Calculated properties

Formula  Symmetry  Case  Theory  Remark  ⁹¹Zr isotropic hyperfine coupling constant [MHz]
monoclinic zirconium dioxide  -  Cl-Ga pair (Cl<sub>O</sub>–Ga<sub>Zr</sub>), charge -1, spin 1/2, on the O site with 3 Zr at a mean 2.09 Å, about C1 symmetry, nucleus: Zr with 6 O at 2.12 to 2.29 Å and 1 Cl at 2.51 Å, with the most spin  hybrid DFT (HSE06)  hardly checked against measurements for such a metal; this charge is never the stable one; much of the isotropic part may be the PAW potential's error; the isotropic part is numerically unsure by about 3 MHz; the orbital term is left out, and may be large; the isotropic part lacks core polarization  59.3
HfZrO4  Pc  W on Hf's site next to Y on Zr's site, polar orthorhombic phase, Hf and Zr in alternate (001) planes, charge -1, spin 1, about C1 symmetry, nucleus: Zr with 7 O at 2.04 to 2.25 Å, 3.44 Å from the atom with the most spin  hybrid DFT (HSE06)  hardly checked against measurements for such a metal; the isotropic part is numerically unsure by about 3 MHz; the isotropic part lacks core polarization  -6.43